First-principles data

Crystal; Space group; measured; Theory; Remark; Result
Mo2Ni3P; Fd-3m; -; r²SCAN; the magnetic order is undecided; "largest atomic magnetic moment 0.13 μB; magnetization 0.09 T; magnitude of the spin polarization at the Fermi level 25 %; magnetic energy difference ΔE = E_other − E_FM (lowest-energy other order) 1 meV per magnetic atom"
TiW2B6; R-3m; -; r²SCAN; -; "density ρ 9.96 g/cm3; energy of cohesion 7.03 eV atom⁻¹; electronic DOS g(E_F) 0.258 per eV per atom"
ZrSi3; Cmcm; -; r²SCAN; -; "density ρ 4.40 g/cm3; energy above the lowest-energy combination of other phases 100 meV/atom; energy of cohesion 5.32 eV atom⁻¹; electronic DOS g(E_F) 0.22 per eV per atom"
titanium(0001) (P6_3/mmc) on aluminum antimonide (111)B (F-43m); -; Ti on AlSb: Schottky barrier for holes = 0.53 eV (p-type); r2SCAN+rVV10 with HSE06 band edges; this method failed a lab check: a barrier's change between two metals on one substrate; "Schottky barrier height for electrons 1.36 eV; Schottky barrier height for holes 0.198 eV"
ruthenium(10-10) contact to monolayer phosphorene; -; -; r2SCAN+rVV10 with HSE06 band edges; "the sheet didn't stay whole; this method failed a lab check: a barrier's change between two contacts, against spectra"; "Schottky barrier height for electrons 0.548 eV; Schottky barrier height for holes 0.969 eV"
P63/mcm Ta5N6(0001) on R-3c InF3(0001); -; -; r2SCAN+rVV10; this method failed a lab check: work of separation; work of interfacial separation 3.11 J/m²
PrMg2(100) (Fd-3m) on top of mercury polonide (100) (Fm-3m); -; -; r2SCAN+rVV10; -; "work of interfacial separation 2.50 J/m²; minimum distance across the interface d_min 2.92 Å; contact potential difference (CPD) -1.72 eV"
CuBeAlSi2S7; P31; -; r²SCAN; -; r2SCAN high-frequency relative permittivity 4.75